Q: What does r2SCAN-D4/SMD//B3LYP-D4 give for the nucleophilic cleavage by F⁻ of the Si–N bond in the Si(NH₂)₃-NH₂ cluster model of Si3N4 in aqueous media (3 extra explicit H2O, [etchant] = 1 M, associative pathway) (remark: this method missed its lab check)?
A: The Gibbs free energy change from the separated reactants to the product complex at 25 °C is -11.8 kJ mol⁻¹.

Task: estimate the r2SCAN+rVV10 result for HfCp(NMe2)3 adsorbed on TiN(111), with a full layer of O in the places of the next N, and H on one O in three (adsorbed as the whole molecule, 0.62 per square nanometre) (remark: an idealized termination; at best metastable, as a reacted form is lower in r2SCAN+rVV10).
Answer: Bader net charge on the adsorbed molecule or its fragments 0.03 e and work function shift upon adsorption -0.01 eV

Task: estimate the optB88-vdW//rev-vdW-DF2 result for the reaction Mo((CH3)3CN)2N* → Mo((CH3)3CN)N* + (CH3)3CN* on Mo/N-terminated β-Mo2N(001) (remark: the same calculation in rev-vdW-DF2 missed its lab check; the program warned about an electronic state; the saddle has no imaginary mode on a rigid slab).
Answer: transition-state energy relative to the adsorbed reactant 0.87 eV

Task: estimate the r2SCAN+rVV10 result for one Ti atom on free-standing monolayer GaSe with one Se vacancy in the upper face (where it lands from above, in a periodic sheet of 63 atoms).
Answer: energy of the highest occupied state referenced to the atom-side vacuum level -5.04 eV and absolute LUMO level on the vacuum scale, atom side -4.00 eV